DFT results

compound; symmetry; case; method; remark; result
gas-phase dissociation Zr(CH2Ph)Cl3⁻ (rearranged) → Zr(CH2Ph)Cl2 + Cl⁻; -; -; ωB97M-V//ωB97X-D3(BJ); not checked against measurements; dissociation energy at 0 K 2.53 eV
polar dissociation of an isolated Mo(CO)5(OH2) molecule to Mo(CO)4(OH2)⁻ and CO⁺ by electron impact; -; -; PBE0-D3(BJ)//ωB97X-D3(BJ); not checked against measurements; thermochemical threshold energy at 0 K 14.29 eV
gaseous Zn4(dmae)4(Me)4 in the saturated vapor over solid Zn4(dmae)4(Me)4; -; molecular crystal, space group P42/n, 2 formula units per primitive cell; rev-vdW-DF2; "this method missed its lab check on differences between like compounds; melting and decomposition are ignored; this method overstates metal-organics' vapor pressures, on average over tenfold; this functional's sublimation energies depend on the pseudopotentials"; mole fraction (at the temperature where the vapor pressure is 1 Torr) 0.014
gas-phase dissociation Zr(OMe)4⁻ → Zr(OMe)3⁻ + OCH3; -; -; ωB97M-V//ωB97X-D3(BJ); "not checked against measurements; the ion is at best metastable"; dissociation energy at 0 K 4.02 eV
SiCl2OH(ads) → SiCl2(ads) + OH(ads) on Mo3Si(110) with Si termination; -; -; RPBE//rev-vdW-DF2; not checked against measurements; reaction energy (each species adsorbed separately) 0.30 eV
freestanding (111)-oriented film of cubic ZrO2 (P-43m, 5 cation layers thick); -; bare, held to its symmetry; r²SCAN+rVV10; "not checked against measurements; keeps its phase only while its symmetry is held"; "surface energy (mean of both faces) 1.4 J/m²; energy relative to the bulk monoclinic (P21/c) phase 480.7 meV per cation; energy above the lowest structure found for this film 13 meV per cation; magnitude of the difference between its faces' vacuum levels 0.07 eV"
HF2⁻-induced Si–Si bond breaking in water at a SiF-Si vertex of the H-passivated Si10 cage mimicking Si(111); -; 3 further explicit waters, etchant at 1 mol/L, associative path; LC-ωPBE-D3(BJ)/SMD//B3LYP-D4; this method missed its lab check; "Gibbs energy barrier at 25 °C (largest rise from the reactants or any minimum reached first) 103.9 kJ/mol; log10 of the Eyring rate per bond in s⁻¹ (25 °C, 1 mol/L of etchant) -5.4"
GaAs; F-43m; interstitial Zn at the Ga core of the 90° Shockley partial, Burgers vector 1/6⟨112⟩, line along ⟨110⟩, glide plane (111), core structure: glide set, with the double-period reconstruction, one defect per 16.0 Å of line; r²SCAN; "not checked against measurements; includes the potential of a charged line, which depends on the cell"; transition level above the bulk valence band (+2/0, at the core) 0.64 eV
a-In–Ga–Zn–O with cation ratio In:Ga:Zn = 10:1:1; -; hydroxyl's O at interstitial H (charge +1); LAK on r²SCAN geometries; "such values missed their lab check; a learned potential made the glass; some sites aren't minima in HSE06; some sites include a lasting rearrangement of the glass"; "size of the quadrupole coupling C_Q of ¹⁷O (mean over 15 sites) 5.52 MHz; size of the quadrupole coupling C_Q of ¹⁷O (lowest of 15 sites) 3.99 MHz; size of the quadrupole coupling C_Q of ¹⁷O (highest of 15 sites) 6.99 MHz; scatter (1σ) of the size of the quadrupole coupling C_Q of ¹⁷O (over 15 sites) 1.01 MHz; size of the quadrupole coupling C_Q of ¹⁷O (mean over the 4 sites where it's bonded to 2 In) 5.97 MHz; size of the quadrupole coupling C_Q of ¹⁷O (mean over the 4 sites where it's bonded to 2 In and 1 Zn) 5.12 MHz"
[Mg(H2O)6]²⁺ + NO3⁻ = [Mg(NO3)(H2O)5]⁺ + H2O (aqueous); -; ligand, in any protonation state: nitrate; ωB97M-V/C-PCM//B3LYP-D4 with no outer waters; the same calculation in ωB97M-V/SMD missed its lab check; log10 of the binding constant at 25 °C 2.7
α-quartz SiO2; P3221; B on Si's site next to P on Si's site, charge -1, spin 1/2, about C1 symmetry, nucleus: O with 1 Si at 1.60 Å and 1 P at 1.75 Å, 1.75 Å from the atom with the most spin; HSE06; this charge is never the stable one; net p spin on the atom (in its PAW sphere) 0.130 electrons
In-Ga-O in the amorphous phase (In:Ga at. ratio 1:1); -; "O vacancy (charge +1; the missing O was bonded to 3 In and 1 Ga; nearest metals In at 2.1 Å, In at 2.2 Å, In at 2.5 Å, Ga at 3.2 Å and Ga at 3.2 Å)"; HSE06; "not checked against measurements; a learned potential made the glass"; energy relative to the mean of the two neighbouring charge states (positive if this form is never stable) 0.98 eV
V3GeN; Cmcm, no. 63; r2SCAN structure, axes a < c < b; r²SCAN+SOC + Boltzmann transport with a constant mean free path; "the same calculation in r2SCAN missed its lab check; a lower, magnetic state may exist; a component's sign depends on the scattering that is assumed"; "ordinary weak-field Hall coefficient at 295 K (negative if electron-like) (field along a) 0.454 ×10⁻¹⁰ m³/C; ordinary weak-field Hall coefficient at 295 K (negative if electron-like) (field along b) -0.859 ×10⁻¹⁰ m³/C; ordinary weak-field Hall coefficient at 295 K (negative if electron-like) (field along c) -3.18 ×10⁻¹⁰ m³/C; ordinary weak-field Hall coefficient at 295 K (negative if electron-like) (averaged over directions) -1.19 ×10⁻¹⁰ m³/C"
ZrO2:In (6.25 cat%) in the monoclinic P21/c phase with compensating V_O on 1.56% of sites; -; clamped to the polar phase's (001) plane at -2% biaxial strain, in its own lowest orientation, one quasi-random Zr30In2O63 cell; r²SCAN+rVV10; -; "monoclinic angle 97.8 degrees; volume per cation site 34.17 Å³; mean in-plane stress (positive if tensile) -9.0 GPa"
aqueous-phase scission of the gallium–nitrogen bond in Ga(OH)2(H2O)-NHGa(OH)2(H2O) (a molecular model for GaN) by H2SO4; -; 3 further explicit waters, etchant at 1 mol/L, its parts already together, a path on which the metal first binds the new group; ωB97M-V/SMD//B3LYP-D4; "this method missed its lab check; the metal has fewer neighbors than in many solids, so may react far more easily than its film; the metal may hold too few waters; ωB97M-V's barriers on metals are below measured ones; forms with a further bridge, which can be much lower, were left out"; "gas-phase electronic part of the Gibbs energy barrier at 25 °C 3.0 kJ/mol; continuum solvation part of the Gibbs energy barrier at 25 °C 73.1 kJ/mol; zero-point part of the Gibbs energy barrier at 25 °C -8.3 kJ/mol; thermal enthalpy part of the Gibbs energy barrier at 25 °C 2.2 kJ/mol; entropic (-TΔS) part of the Gibbs energy barrier at 25 °C -5.1 kJ/mol"
gas-phase bond fission of AsClBr2 yielding AsBr2 + Cl; -; -; CCSD(T)//ωB97X-D3(BJ); not checked against measurements; bond dissociation energy at 0 K 3.05 eV